compound & system & method & Al–C bond length [Å] & adsorbate–substrate bond distance d(Al–O) [Å] & Δz above the uppermost heavy atom of the adsorbate-free surface [Å] \\
\hline
(101) surface of α-cristobalite SiO$_{2}$ with a single-silanol density of 4.9 nm⁻² & Al atom (bonded to 3 C, and to O of the surface) of intact adsorbed Al(tBu)3, coverage 0.61 × 10¹⁴ cm⁻² & r²SCAN+rVV10 & 2.02 & 2.03 & 2.0 \\